| Crystal | Space group | Case | Theory | Remark | Result |
|---|---|---|---|---|---|
| ZrPt2Se4Te2 | P3m1 | neutral Zr-on-Pt antisite (next to 3 Se and 3 Te), 36-atom cell, from the pure elements | vdW-DF3-opt2 | doubtful: it includes the strain energy of another functional's geometry | formation energy -1.48 eV |
| Ge10Si5C | Pm | neutral Ge vacancy (site 6 of 10), 64-atom cell, from the pure elements | r²SCAN | - | formation energy 2.25 eV |
| Ni7Ru | P-6m2 | - | PBEsol | - | formation energy 0.08 eV/atom |
| Mn2Fe | C2/c | (001) surface, film 9.8 angstroms in thickness | r²SCAN | - | work function 5.00 eV |